First-principles data

formula	symmetry	case	method	remark	result
yttrium pyrosilicate	P2_1/m, #11	Cd_Y, 1 in 8	r²SCAN	-	ΔE_sub 9.27 eV
Zr2BN	Cmcm, #63	(001) surface plane, 12.7 Å film	r2SCAN+rVV10	-	surface energy per unit area 2.85 J/m^2
MgCdZn2Te4	Amm2, #38	Hg_Zn, 1 in 8	HSEsol	-	calculated maximum gap around the Fermi energy 1.762 eV; calculated ε(lowest unoccupied) − ε(highest occupied) 1.762 eV
Sr2SiGeH12	R-3m	-	WC	doubtful: it includes the strain energy of another functional's geometry	E_mix (ref. SrGeH6 and SrSiH6, both R-3m) 0.969 meV/atom